formula & method & remark & calculated insulator gap [eV] \\
\hline
Dy$_{0.6}$Hf$_{0.4}$O$_{1.46}$N$_{0.16}$ deposited on GaN & dielectric-dependent PBE0 & a learned potential made the glass; 4f levels left out & 5.010 \\
amorphous Hf0.8Ti0.2O1.45N0.36 on Ge & dielectric-dependent PBE0 & a learned potential made the glass; this method failed its lab check & 4.471 \\
amorphous Si0.9Hf0.1O2 on InGaP2 & dielectric-dependent PBE0 & a learned potential made the glass; this method failed its lab check & 9.132 \\
amorphous B0.6Al0.4O1.5 on Si & dielectric-dependent PBE0 & a learned potential made the glass; this method failed its lab check & 8.820 \\